Simulation summary

HISS predicts that a Si dangling bond (backed by three Si, a model of the Pb1 centre) with Sb in place of the Si near the interface of Si(001)/SiO2 interface (0.7 Å into the Si from interface 2) (remark: one site in one model; shallow levels aren't counted) has a stable charge across the gap of Si of 0.00 e.
HSE06 gives missing O atom near the interface of an Al2O3 film on Si(001) (4.3 Å into the amorphous Al2O3 from interface 1, the upper (001) face of Si against Al2O3, at a site bonded to 3 Al) (remark: one site in one model; shallow levels aren't counted; includes a wider rearrangement of the stack; a lower structure may be missing) a stable charge across the gap of Si of 2 e.
TASK gives a Si dangling bond (backed by three Si, a model of the Pb1 centre) with added SH near the interface of Si(001)/Si4O5N2 interface (1.1 Å into the Si from interface 2) (remark: one site in one model; shallow levels aren't counted; a lower structure may be missing) a stable charge across the gap of Si of 0.00 e.
HISS gives a trivalent silicon center (three Si-Si back bonds) plus added hydrogen near the (001) Si/HfO2 boundary (0.6 Å into the Si from interface 1, the upper (001) face of Si against HfO2) (remark: one site in one model; shallow levels aren't counted; a lower structure may be missing) a stable charge across the gap of Si of 0.00 e.
HISS predicts that a Si dangling bond (backed by two Si and one O) with added F near the interface of La-doped HfO2/SiO2 on Si(001) (0.4 Å into the Si from interface 4, the lower (001) face of Si against SiO2) (remark: one site in one model; shallow levels aren't counted; a lower structure may be missing) has a stable charge across the gap of Si of 0.00 e.
HSE06 predicts that a dangling bond on twofold Si-coordinated N with F added near the Si3N4/Si(001) interface (0.6 Å into the amorphous Si3N4 from interface 2) (remark: one site in one model; shallow levels aren't counted; a lower structure may be missing) has a stable charge across the gap of Si of 0.00 e.
TASK gives an O vacancy near the interface of Hf0.5Zr0.5O2/SiO2 on Si(001) (0.1 Å into the amorphous Hf0.5Zr0.5O2 from interface 3, the second interface of SiO2 with Hf0.5Zr0.5O2, at a site bonded to 1 Si + 1 Zr) (remark: one site in one model; shallow levels aren't counted) a stable charge across the gap of Si of 0.00 e.
HSE06 gives a Si dangling bond (backed by two N and one O) with added H near the interface of Si2N2O on Si(001) (3.5 Å into the amorphous Si2N2O from interface 1) (remark: one site in one model; shallow levels aren't counted; a lower structure may be missing) a stable charge across the gap of Si of 0.00 e.